LC-ωPBE + transition-state theory with a kT/h prefactor run on model 3 of the SiO₂/Si(001) interface, Si dangling bond (backed by three Si, a model of the Pb1 centre) near the interface, 1.0 Å into the Si from interface 1, total charge 0, reaction: Si• + H2 → Si-H + H (remark: one path at one site in one model; the same calculation in HSE06 missed its lab check) finished: log10 of the zero-point-corrected forward rate per second (at 125 °C) = -0.5, log10 of the zero-point-corrected forward rate per second (at 400 °C) = 5.2, log10 of the zero-point-corrected reverse rate per second (at 125 °C) = 10.4, log10 of the zero-point-corrected reverse rate per second (at 400 °C) = 11.7
RPBE + transition-state theory with a kT/h prefactor run on Si dangling bond backed by two C and one N near the nitrided SiO2/4H-SiC(11-20) interface, 0.6 Å into the 4H-SiC from interface 1, total charge 0, reaction: Si-H → bare Si + H on a nearby anion (remark: one path at one site in one model; the same calculation in HSE06 missed its lab check) finished: log10 of the zero-point-corrected forward rate per second (at 125 °C) = -19.7, log10 of the zero-point-corrected forward rate per second (at 400 °C) = -6.1
HSE06 + transition-state theory with a kT/h prefactor run on N dangling bond bonded to two Si, close to the interface of Si₃N₄ on (001) Si, 0.1 Å into the amorphous Si3N4 from interface 1, total charge +1, reaction: N-H → bare N + H in a nearby bond (remark: one path at one site in one model; a carrier stays in the bands, so the reacting atoms have another charge; not checked against measurements) finished: log10 of the zero-point-corrected forward rate per second (at 125 °C) = -17.0, log10 of the zero-point-corrected forward rate per second (at 400 °C) = -4.5, log10 of the zero-point-corrected reverse rate per second (at 125 °C) = 4.3, log10 of the zero-point-corrected reverse rate per second (at 400 °C) = 8.0
LC-ωPBE + transition-state theory with a kT/h prefactor run on Si2=N• dangling bond near the Si₃N₄/polar Al₀.₂₅Ga₀.₇₅N interfaces, 5.2 Å into the amorphous Si3N4 from interface 1, the metal face, (0001), of Al0.25Ga0.75N against Si3N4, total charge 0, reaction: N• + H2 → N-H + H (remark: one path at one site in one model; not checked against measurements) finished: log10 of the zero-point-corrected forward rate per second (at 125 °C) = 5.1, log10 of the zero-point-corrected forward rate per second (at 400 °C) = 8.5, log10 of the zero-point-corrected reverse rate per second (at 125 °C) = 1.1, log10 of the zero-point-corrected reverse rate per second (at 400 °C) = 6.1
RPBE + transition-state theory with a kT/h prefactor run on regular Al-O bond near the interface of Al2O3 on Al0.25Ga0.75N(0001), 1.6 Å into the amorphous Al2O3 from interface 1, the Ga face, (0001), of Al0.25Ga0.75N against Al2O3, total charge 0, reaction: among the atoms of Al-O + H2O, a step that breaks Ga-O, O-Al, O-Al, Al-O and O-H and forms Ga-O, Al-O, O-H, O-Al, Al-O, Al-O and Al-O (remark: one path at one site in one model; a more direct path may be much lower; more than one step, with one saddle converged; not checked against measurements) finished: log10 of the zero-point-corrected forward rate per second (at 125 °C) = 5.2, log10 of the zero-point-corrected forward rate per second (at 400 °C) = 8.6, log10 of the zero-point-corrected reverse rate per second (at 125 °C) = -3.7, log10 of the zero-point-corrected reverse rate per second (at 400 °C) = 3.3
HISS + transition-state theory with a kT/h prefactor run on DB_Si (Ge2O back-bond configuration) near the Si₀.₇₅Ge₀.₂₅(001)/SiO₂/HfO₂ interface (Si₀.₇₅Ge₀.₂₅ at the in-plane lattice constant of Si), 0.4 Å into the Si0.75Ge0.25 from interface 4, the lower (001) face of Si0.75Ge0.25 against SiO2, total charge 0, reaction: among the atoms of Si-H + HCl, a step that breaks Si-H, O-H and Hf-Cl and forms Si-Cl and H-H (remark: one path at one site in one model; a more direct path may be much lower; not checked against measurements) finished: log10 of the zero-point-corrected forward rate per second (at 125 °C) = -16.4, log10 of the zero-point-corrected forward rate per second (at 400 °C) = -4.2
HSE06 + transition-state theory with a kT/h prefactor run on Si dangling bond back-bonded to one Ge, one O and one Si near the interface of HfO₂/SiO₂ on Si₀.₅Ge₀.₅(001) pseudomorphically strained to Si, 0.7 Å into the Si0.5Ge0.5 from interface 1, the upper (001) face of Si0.5Ge0.5 against SiO2, total charge 0, reaction: Si• + H2 → Si-H + H (remark: one path at one site in one model; the released atom ends up bonded, not free; this method missed its lab check) finished: log10 of the zero-point-corrected forward rate per second (at 125 °C) = 2.8, log10 of the zero-point-corrected forward rate per second (at 400 °C) = 7.2, log10 of the zero-point-corrected reverse rate per second (at 125 °C) = 5.8, log10 of the zero-point-corrected reverse rate per second (at 400 °C) = 8.9
r2SCAN + transition-state theory with a kT/h prefactor run on O vacancy in the near-interface region of amorphous Al₂O₃ on (001)-oriented bixbyite In₂O₃, 5.2 Å into the amorphous Al2O3 from interface 1, total charge +2, reaction: H in the O vacancy + H on a nearby anion → the vacancy + H2 (remark: one path at one site in one model; not checked against measurements) finished: log10 of the zero-point-corrected forward rate per second (at 125 °C) = 6.6, log10 of the zero-point-corrected forward rate per second (at 400 °C) = 9.4, log10 of the zero-point-corrected reverse rate per second (at 125 °C) = 9.6, log10 of the zero-point-corrected reverse rate per second (at 400 °C) = 11.2
HSE06 + transition-state theory with a kT/h prefactor run on regular O atom near the a-HfO₂/a-In₂O₃ interface, 1.6 Å into the amorphous In2O3 from interface 2, total charge +1, reaction: O-H → H on another O, sought towards the channel's middle (remark: one path at one site in one model; the reactants have a lower arrangement; not checked against measurements) finished: log10 of the zero-point-corrected forward rate per second (at 125 °C) = 9.5, log10 of the zero-point-corrected forward rate per second (at 400 °C) = 11.1
HISS + transition-state theory with a kT/h prefactor run on near-interfacial V_O in an amorphous Al₂O₃/InGaZn₄O₇ bilayer, both layers amorphous, 1.9 Å into the amorphous Al2O3 from interface 1, total charge +2, reaction: H in the O vacancy + H on a nearby anion → the vacancy + H2 (remark: one path at one site in one model; the reactants have a lower arrangement; not checked against measurements) finished: log10 of the zero-point-corrected forward rate per second (at 125 °C) = 6.7, log10 of the zero-point-corrected forward rate per second (at 400 °C) = 9.5
RPBE + transition-state theory with a kT/h prefactor run on Ga dangling bond back-bonded to three N atoms near the interface of SiO₂ on the polar faces of GaN, 0.7 Å into the GaN from interface 1, the Ga face, (0001), of GaN against SiO2, total charge 0, reaction: Ga• + H2 → Ga-H + H (remark: one path at one site in one model; the released atom ends up bonded, not free; the reactants have a lower arrangement; not checked against measurements) finished: log10 of the zero-point-corrected forward rate per second (at 125 °C) = 4.5, log10 of the zero-point-corrected forward rate per second (at 400 °C) = 8.2
HISS + transition-state theory with a kT/h prefactor run on Si₂Ge-back-bonded Ge dangling bond near the interface of SiO₂ with strain-free Si₀.₅Ge₀.₅(001), 0.9 Å into the Si0.5Ge0.5 from interface 1, total charge 0, reaction: Ge• + H2 → Ge-H + H (remark: one path at one site in one model; the released atom ends up bonded, not free; the same calculation in HSE06 missed its lab check) finished: log10 of the zero-point-corrected forward rate per second (at 125 °C) = -2.6, log10 of the zero-point-corrected forward rate per second (at 400 °C) = 4.0, log10 of the zero-point-corrected reverse rate per second (at 125 °C) = -0.6, log10 of the zero-point-corrected reverse rate per second (at 400 °C) = 5.1
RPBE + transition-state theory with a kT/h prefactor run on Hf2=O• dangling bond near the a-HfO₂/1L WS₂ interface, 1.1 Å into the amorphous HfO2 from interface 2, total charge 0, reaction: O-H + H′2 → O-H′ + HH′ (remark: one path at one site in one model; not checked against measurements) finished: log10 of the zero-point-corrected forward rate per second (at 125 °C) = -19.0, log10 of the zero-point-corrected forward rate per second (at 400 °C) = -5.7, log10 of the zero-point-corrected reverse rate per second (at 125 °C) = -19.0, log10 of the zero-point-corrected reverse rate per second (at 400 °C) = -5.7
r2SCAN + transition-state theory with a kT/h prefactor run on an O vacancy near the interface of Hf0.5Zr0.5O2/SiO2 on Si(001), 4.6 Å into the amorphous Hf0.5Zr0.5O2 from interface 2, the first interface of SiO2 with Hf0.5Zr0.5O2, total charge +1, reaction: H in the O vacancy → the vacancy + H on a nearby anion (remark: one path at one site in one model; an end point may not be fully relaxed; the reactants have a lower arrangement; not checked against measurements) finished: log10 of the zero-point-corrected forward rate per second (at 125 °C) = -10.4, log10 of the zero-point-corrected forward rate per second (at 400 °C) = -0.6
RPBE + transition-state theory with a kT/h prefactor run on HfO₂/Si(001) interface with a nearby oxygen vacancy, 0.3 Å into the amorphous HfO2 from interface 1, the upper (001) face of Si against HfO2, total charge 0, reaction: among the atoms of the O vacancy + H2, a step that breaks Si-H, Si-H and O-Hf and forms Si-H and Si-H (remark: one path at one site in one model; a more direct path may be much lower; not checked against measurements) finished: log10 of the zero-point-corrected forward rate per second (at 125 °C) = 2.3, log10 of the zero-point-corrected forward rate per second (at 400 °C) = 6.8, log10 of the zero-point-corrected reverse rate per second (at 125 °C) = 6.1, log10 of the zero-point-corrected reverse rate per second (at 400 °C) = 9.1
r2SCAN+rVV10 + transition-state theory with a kT/h prefactor run on GeO₂/Ge(001) interface with a nearby oxygen vacancy, 0.6 Å into the amorphous GeO2 from interface 1, total charge 0, reaction: Ge-Ge + HF → Ge-F + H-Ge (remark: one path at one site in one model; the bonds that change differ from those named; may include a change elsewhere in the stack; not checked against measurements) finished: log10 of the zero-point-corrected forward rate per second (at 125 °C) = 1.3, log10 of the zero-point-corrected forward rate per second (at 400 °C) = 6.3